Calculated properties

## AgLa3Zn [Cmcm]
DFT (r2SCAN) results
electric field gradient Vzz at Ag: -0.93 ×10²¹ V/m²
asymmetry parameter η of the Ag EFG tensor: 0.26
electric field gradient Vzz at Zn: -0.50 ×10²¹ V/m²
asymmetry parameter η of the Zn EFG tensor: 0.13
magnitude of e²qQ/h at the Zn site: 1.46 MHz
highest NQR transition frequency for Zn: 0.437 MHz

## Ba2CuAuO4 [P4/mmm]
DFT (r2SCAN) results
modulus of rigidity (G): 32.7 GPa
elastic modulus: 85.8 GPa
Poisson's ratio (μ): 0.31
density: 7.38 g/cm3
bulk modulus B: 74.1 GPa
universal anisotropy index A^U: 1.0

## BaCaIr2N2 [P-4m2]
DFT (r2SCAN) results
Ba 5p electron count per atom (filled states): 6.0
occupied Ba 5p band center relative to the Fermi level: -13.23 eV
Ir 5d electron count per atom (filled states): 7.7
occupied Ir 5d band center relative to the Fermi level: -2.51 eV
N 2p electron count per atom (filled states): 4.2
occupied N 2p band center relative to the Fermi level: -4.83 eV

## BaBe2F8Mg [C2/m]
DFT (r2SCAN) results
convex hull distance ΔE_hull: 25 meV/atom
E_coh per atom: 5.31 eV atom⁻¹
density: 3.38 g/cm3

## Fe2NP2Sr2 [C2/m]
DFT (r2SCAN) results
convex hull distance ΔE_hull: 0.0 meV/atom
E_coh per atom: 4.44 eV atom⁻¹
density: 4.67 g/cm3

## S2SeTl2 [Cmc21]
hybrid DFT (HSE06) results
calculated bandgap: 1.21 eV

## TcBe22 [Fd-3m]
DFT (r2SCAN) results
plasma frequency: 3.46 eV
Fermi velocity vF (rms): 4.94 ×10⁵ m/s
product of resistivity and mean free path: 23.1 ×10⁻¹⁶ Ω m²

## CoO4U [Imma]
r2SCAN+U results
average Bader volume of Co: 9.5 Å^3
average Bader volume of U: 14.1 Å^3
average Bader volume of O: 12.6 Å^3